Simulation summary

With LAK on r2SCAN geometries, we obtain for a Ga atom (neighbours O at 1.81, 1.88 and 1.90 Å; nearest metal Zn at 2.55 Å; 2.13 Å from the defect) with the most spin in its sphere at an O vacancy holding one H (charge 0; as H on metal; the missing O was bonded to 2 Ga and 1 Zn; nearest metals Zn at 1.6 Å, Ga at 1.9 Å, Ga at 2.1 Å, Zn at 3.1 Å and Zn at 3.5 Å) in amorphous Ga-Zn oxide (Ga:Zn = 1:2) (remark: not checked against measurements; a learned potential made the glass; the isotropic part lacks core polarization; this form is never the stable one in HSE06) an isotropic ⁶⁹Ga hyperfine coupling of 2136 MHz, a principal ⁶⁹Ga hyperfine value (smallest in size) of 2046 MHz, a principal ⁶⁹Ga hyperfine value (middle in size) of 2054 MHz and a principal ⁶⁹Ga hyperfine value (largest in size) of 2308 MHz.